First-principles data

CaSc2TiO6 [R3], Ti vacancy; r2SCAN with HSE06 band edges; number of singly occupied orbitals in the +4 charge state: 0.00; number of singly occupied orbitals in the +3 charge state: 1; number of singly occupied orbitals in the +1 charge state: 1; number of singly occupied orbitals in the 0 charge state: 0.00; number of singly occupied orbitals in the -3 charge state: 1; number of singly occupied orbitals in the -4 charge state: 0.00
monoclinic HfO2 [P2_1/c, no. 14], niobium atom occupying a hafnium lattice site (Nb_Hf); r2SCAN with HSE06 band edges; number of singly occupied orbitals in the +1 charge state: 0.00; number of singly occupied orbitals in the 0 charge state: 1; number of singly occupied orbitals in the -1 charge state: 2; number of singly occupied orbitals in the -2 charge state: 1
BaYCuTe2Se [Cmcm], Zr on Y's site; r2SCAN+rVV10 with HSE06 band edges (remark: further charges may be stable); number of singly occupied orbitals in the +1 charge state: 0.00; number of singly occupied orbitals in the 0 charge state: 1
ScCuSrS3 [Cmcm, no. 63], missing sulfur atom (v_S), site (0, 0.37, 0.56), multiplicity 8, Wyckoff letter f; r2SCAN with HSE06 band edges (remark: further charges may be stable); number of singly occupied orbitals in the +2 charge state: 0.00; number of singly occupied orbitals in the +1 charge state: 1; number of singly occupied orbitals in the 0 charge state: 0.00
In2TeSe4 [I4/m, no. 87], antimony atom occupying a tellurium lattice site (Sb_Te); r2SCAN+rVV10 with HSE06 band edges; number of singly occupied orbitals in the +1 charge state: 0.00; number of singly occupied orbitals in the 0 charge state: 1; number of singly occupied orbitals in the -1 charge state: 0.00
triclinic NbS3, oxygen atom occupying a sulfur lattice site (O_S), Wyck. 2i, x/a = 0.38, y/b = 0.38, z/c = 0.19; r2SCAN+rVV10 with HSE06 band edges; number of singly occupied orbitals in the +2 charge state: 0.00; number of singly occupied orbitals in the +1 charge state: 1; number of singly occupied orbitals in the 0 charge state: 0.00; number of singly occupied orbitals in the -1 charge state: 1
ordered Cu3Ta0.5Nb0.5Se4 [F-43m, no. 216], missing niobium atom (v_Nb); r2SCAN with HSE06 band edges (remark: further charges may be stable); number of singly occupied orbitals in the +1 charge state: 0.00; number of singly occupied orbitals in the 0 charge state: 1; number of singly occupied orbitals in the -1 charge state: 2; number of singly occupied orbitals in the -2 charge state: 3
AlGaZn3Se6 [R3, no. 146], magnesium atom occupying a gallium lattice site (Mg_Ga); r2SCAN with HSE06 band edges (remark: further charges may be stable); number of singly occupied orbitals in the 0 charge state: 1; number of singly occupied orbitals in the -1 charge state: 0.00